| compound | symmetry | case | method | remark | result |
|---|---|---|---|---|---|
| monoclinic HfO2 | P21/c | C on O's site next to Lu on Hf's site, charge 0, spin 1/2, on the O site with 3 Hf at a mean 2.08 Å, about C1 symmetry, nucleus: Hf with 6 O at 2.07 to 2.27 Å and 1 C at 2.22 Å, 2.22 Å from the atom with the most spin | r²SCAN on HSE06 geometries | - | net spin on the atom (in its Voronoi cell) 0.012 electrons |
| gaseous W(CO)5(thf) | - | name: pentacarbonyl(tetrahydrofuran)tungsten | ωB97M-V//ωB97X-D3(BJ) | - | change in the cation's energy on relaxing from the neutral's geometry -0.30 eV; change in the anion's energy on relaxing from the neutral's geometry (the anion is in loosely held pieces) -0.68 eV |
| InP | - | Ga replacing P, charge 0, spin 1, about C3v symmetry, nucleus: In with 4 P at 2.56 Å, 4.92 Å from the atom with the most spin, mean of 3 alike | HSE06 | the ground state is unsure; the isotropic part lacks core polarization | principal ¹¹⁵In hyperfine value (smallest in size) -11.8 MHz; principal ¹¹⁵In hyperfine value (middle in size) -12.4 MHz; principal ¹¹⁵In hyperfine value (largest in size) -13.4 MHz |
| 4H-SiC | #186 | Mg replacing Si neighboring Al replacing Si, minimum-energy configuration at every charge state | r2SCAN | the spin is unsure; the pair may not be bound; its two charges lie on unlike sites or axes; not checked against measurements | transition level above valence band (-1/-2) 0.76 eV; pressure coefficient of the transition level's height above the valence band (-1/-2) 2 meV/GPa; pressure coefficient of the transition level's depth below the conduction band (-1/-2) 0 meV/GPa |
| bare TiN(100) | - | surface Ti atom (bonded to H and 5 N; level with the adsorbate-free surface's top heavy atom) beside the adsorbed product of the step H2O → OH* + H* (H2O dissociates at a bond to H), coverage 0.86 per nm² | RPBE ΔSCF on r²SCAN+rVV10 geometries | its lab check passed, but had no case like this; the product may have lower forms | core-level Ti 2p3/2 binding-energy shift (relative to the substrate's own line) 0.16 eV |
| CH3CH(a) → CH3C(a) + H(a) on the Rh(100) facet | - | - | rev-vdW-DF2 | - | C-H distance in the transition state (breaking bond) 1.43 Å; magnitude of the transition state's imaginary frequency (rigid slab) 434 cm-1; net Bader charge on the adsorbate in the transition state -0.28 e; zero-point correction to the forward barrier -0.08 eV |
| H-adsorbed rutile SnO2(110), 6.2 H nm⁻², from the bare surface | - | reaction 1/2 H2(g) → H(surface), simulation cell with a 1.29 nm² cross-section parallel to the surface | RPBE//r²SCAN+rVV10 | not checked against measurements; a rebuilt layer, which a real surface needn't reach; electrons probably enter the slab's conduction band, so it's sensitive to the cell and method; sensitive to the slab's thickness | mean reaction energy (from zero up to this coverage) -0.74 eV; mean reaction energy (from 4.7 per nm² up to this coverage) -0.66 eV |
| La replacing Ti in a stack of amorphous HfO2 and amorphous SiO2 between TiN(001) electrodes, O excess 1.7 nm⁻² | - | distance 0.6 Å to the electrode's outermost atomic plane, interface 1 with amorphous HfO2, bonds to 5 N + 1 O, 8.6×10¹³ cm⁻² | r2SCAN | one site in one model; not checked against measurements | formation energy at the electrode's Fermi level (against double hcp La and hcp Ti) 3.04 eV |
| non-crystalline ZnSnO3 | - | reaction Zn-O + HCl → Zn-Cl + H-O of one molecule with one Zn-O bond, at one 2 Å bond picked for a low transition state and for a low product, with the attacked Zn bonded to 4 O, and the leaving O to 1 Zn and 2 Sn at angles of 102° and 117° to the bond, before the molecule comes | r²SCAN+rVV10 | a learned potential made the glass | Bader charge of the attacked Zn 1.34 e; Bader charge of the leaving O -1.28 e |
| layered hexagonal (held flat) AlN with Li on 4.17% of the cation sites and Hf on 8.33% of the cation sites | - | stress-free, one quasi-random Al42Hf4Li2N48 cell | HSE06 on r²SCAN+rVV10 geometries | this method missed its lab check | calculated band gap (counting any defect levels) 3.54 eV |
| amorphous In-Ga-Zn-O (In:Ga:Zn = 1:4:1) | - | Ga atom (neighbours O at 1.78, 1.84 and 1.95 Å; nearest metal Zn at 2.56 Å; 1.5 Å from the defect) with the most spin in its sphere at an O vacancy with one H 3.7 Å away (charge 0; as H on metal; the missing O was bonded to 3 Ga; the metals nearest to the vacant site are Ga at 1.5 Å, Zn at 2.1 Å, Ga at 2.6 Å, Ga at 3.1 Å and In at 4.0 Å) | LAK on r²SCAN geometries | not checked against measurements; a learned potential made the glass; the isotropic part lacks core polarization; this form is never the stable one in HSE06 | isotropic ⁶⁹Ga hyperfine coupling 1237 MHz; principal ⁶⁹Ga hyperfine value (smallest in size) 1160 MHz; principal ⁶⁹Ga hyperfine value (middle in size) 1167 MHz; principal ⁶⁹Ga hyperfine value (largest in size) 1384 MHz |
| AB-type thermal RuAl ALD on Al/Ru-terminated RuAl(110) with Ru3(CO)12 as pulse A and AlH3(N(CH3)3) as pulse B | - | doses: 10 Pa for 2 s then 100 Pa for 10 s, with 5 s purges | a mean-field microkinetic model on rev-vdW-DF2 (worse than guessing on published processes) | this model missed its lab check; growth from the precursor alone may be false; the model has no sink for the precursor's carbon, so any that stays limits growth; unlimited, CVD-like growth from an endless supply of gas, off the film's composition, with solid C favoured; the co-reactant alone keeps depositing its own metal | net Al growth per cycle (200 °C) 1.1e+07 atoms/nm²; net Ru growth per cycle (200 °C) 16 atoms/nm²; net Al growth per cycle (300 °C) 1.2e+07 atoms/nm²; net Ru growth per cycle (300 °C) 5700 atoms/nm²; net Al growth per cycle (400 °C) 1.1e+07 atoms/nm²; net Ru growth per cycle (400 °C) 140000 atoms/nm² |
| O_i near the a-HfO2/a-InGaZnO4 interface | - | 1.6 Å into the amorphous InGaZnO4 from interface 1, bonded to 1 In + 1 O + 1 Zn at charge 0, bonded to 1 Hf + 1 In + 1 Zn at charge -2, Fermi level at the VBM of amorphous InGaZnO4, against O2 molecules | HISS | one site in one model; not checked against measurements | formation energy (charge 0) 0.66 eV; formation energy (charge -1) 3.43 eV |
| SiH3N(CH3)2* → SiH2N(CH3)2* + H* reaction on N(CH3)2-precovered (4.1 N(CH3)2/nm²) RuSi(110) of CsCl type with Ru/Si termination | - | 0.97 nm² of surface per periodic cell | rev-vdW-DF2 | the surface itself rearranges; the layer rearranges into a higher form than its reference, and a lower one may exist; an earlier saddle may be higher | Si-H distance in the transition state (breaking bond) 2.61 Å; magnitude of the transition state's imaginary frequency (rigid slab) 372 cm-1; net Bader charge on the adsorbate in the transition state -0.02 e; zero-point correction to the forward barrier -0.02 eV |
| P at the coincidence interface of Mo(110) with Ti(0001) | - | one solute atom per 1.05 nm², matched at 15:14 surface cells, rotated by 0.4°, Ti strained by 1.4% and -0.6% | r2SCAN | not checked against measurements; an idealized interface, with no sites tried inside the Ti; the partner has distorted | segregation energy from a substitutional site in bulk Mo (negative if bound) (most stable site) -2.78 eV |
| amorphous In-Ga-Zn-O (In:Ga:Zn = 5:1:6) | - | Ga atom (bonded to 4 O; 3.84 Å from the defect) at an O vacancy (charge +2; the missing O was bonded to 2 In and 2 Zn; nearest metals Zn at 2.2 Å, In at 2.2 Å, Zn at 2.6 Å, In at 2.6 Å and Ga at 3.3 Å) | HSE06 on r²SCAN geometries | such values missed their lab check; a learned potential made the glass | quadrupole coupling C_Q of ⁷¹Ga -7.9 MHz |